Simulation summary

beta-Si3N4, O_{N}-B_{Si}, charge -1, spin 1/2, on the N site with 3 Si at a mean 1.74 Å, about C1 symmetry, nucleus: N with 3 Si at 1.71 to 1.74 Å, 2.86 Å from the atom with the most spin by HSE06 hybrid DFT (remark: this charge is never the stable one) -> isotropic ¹⁴N hyperfine coupling a 18.6 MHz, axial ¹⁴N hyperfine coupling b (A∥ = a + 2b) 1.07 MHz, quadrupole coupling eQVzz/h of ¹⁴N -2.15 MHz, field-gradient asymmetry η 0.08, net spin on the atom (in its Voronoi cell) 0.038 electrons, net s spin on the atom (in its PAW sphere) 0.006 electrons
Si2N2O in Cmc21, Ge on Si's site, charge -1, spin 1/2, about C1 symmetry, nucleus: N with 2 Si at 1.70 Å and 1 Ge at 1.93 Å, 1.93 Å from the atom with the most spin by r2SCAN on HSE06 geometries (remark: this charge is never the stable one; in a test radical the isotropic part was over 25% off the all-electron value) -> isotropic ¹⁴N hyperfine coupling a 12.2 MHz, axial ¹⁴N hyperfine coupling b (A∥ = a + 2b) 0.95 MHz
GaN, F_{i}-V_{Ga}, charge +1, spin 3/2, about C3v symmetry, nucleus: N with 4 Ga at 1.94 to 1.96 Å, 2.95 Å from the atom with the most spin, mean of 6 alike by r2SCAN on HSE06 geometries (remark: a state with opposed spins is lower; the ground state is unsure; in a test radical the isotropic part was over 25% off the all-electron value) -> isotropic ¹⁴N hyperfine coupling a 1.83 MHz, axial ¹⁴N hyperfine coupling b (A∥ = a + 2b) 0.78 MHz
AlN, point defect C_{i}, charge +3, spin 1/2, about C3v symmetry, nucleus: N with 4 Al at 1.83 to 1.91 Å, 3.41 Å from the atom with the most spin, mean of 3 alike by PBEsol on HSE06 geometries (remark: this charge is never the stable one; a lower, rearranged state exists) -> isotropic ¹⁴N hyperfine coupling a 2.40 MHz, axial ¹⁴N hyperfine coupling b (A∥ = a + 2b) 0.48 MHz, quadrupole coupling eQVzz/h of ¹⁴N 0.14 MHz, net spin on the atom (in its Voronoi cell) 0.008 electrons